Simulation summary

RPBE//r²SCAN+rVV10 gives gaseous AlFCl2 (remark: only r2SCAN+rVV10 has a lab check's verdict) an energy change on forming the dimer from two monomers, per dimer of -1.43 eV.